Calculations on CaSSbY (space group R3m, No. 160) with rev-vdW-DF2 yield an average volume per atom of 26.3 Å³ per atom.

With AMSET without the carriers' screening of phonons (r2SCAN's bands fitted to HSE06's, with spin-orbit coupling), we obtain for Ag2In2SeTe3 (space group C2, No. 5) (temperature: 900, bands: hse06, carriers: holes, doping: 19) a μh (AMSET, 900 K) of 18 cm²/(V s), a hole mobility μh at 900 K along the second-highest-mobility axis (AMSET) of 17 cm²/(V s), a POP share of the total hole scattering rate at 900 K (pure crystal) of 89 %, a polar optical phonon scattering rate of holes in the pure crystal at 900 K of 124.8 per ps, a μh (p = 10¹⁹ cm⁻³, 900 K, AMSET) of 16 cm²/(V s) and a hole conductivity σp from AMSET (10¹⁹ holes/cm³, 900 K) of 26 S/cm.

With r2SCAN meta-GGA, we obtain for Bi2S2Te (space group Pnma, No. 62) a ΔHf of -0.34 eV/atom.

With PBEsol, with HSE06's band energies, we obtain for Al3InSb4 (space group P-43m, No. 215) an acoustic-phonon contribution to the hole resistivity, to the nearest 5% of 25 %, a hole transport relaxation time τh of 96 fs, a μp along the axis of maximum hole mobility, from full matrix elements of 420 cm²/(V s), a thermopower magnitude at a hole density of 10¹⁸ cm⁻³ from the same model of 390 μV/K, a m*_DOS,h (HSE06 bands) of 0.63 m0 and a weighted mobility of holes of 210 cm²/(V s).

Calculations on GaHfN2 (space group P3m1, No. 156) with r2SCAN+rVV10 yield a width of the transparency window above the lowest plasmon of 0.00 eV, a hyperbolic bandwidth of 0.62 eV, a C* (CIE L*C*h) of 42, a lightness in CIE L*a*b* colour space of 73, a CIE a* of -5 and a b* value of 41.

With r2SCAN+rVV10, we obtain for Ta10Sb5As2Te (space group Pm) a G of 68 GPa and an elastic modulus of 171 GPa.

With HSE06 hybrid DFT, we obtain for BeCa2O7Si2 (space group P-42_1m, No. 113) a calculated lowest direct bandgap of 7.16 eV.

Calculations on CaCo2N2Sr (space group P-4m2, No. 115) with r2SCAN meta-GGA yield a calculated bandgap of 0.12 eV.

Calculations on Sr2ScSbO6 (space group P21/c) with r2SCAN meta-GGA yield a calculated bandgap of 4.54 eV.

Calculations on MoN8Ti7(01-12) (space group R3m, No. 160) with r2SCAN meta-GGA yield a γ_surf of 1.41 J/m^2.

Calculations on BiCs4In2Sb3 (space group Cmcm, No. 63) with HSE06 hybrid DFT yield a calculated bandgap of 1.09 eV.

Calculations on La3GaO6 (space group Cmc21) with r2SCAN meta-GGA yield a calculated density of 6.12 g/cc, an energy relative to competing phases of -6 meV per atom and a cohesive energy of 6.51 eV/atom.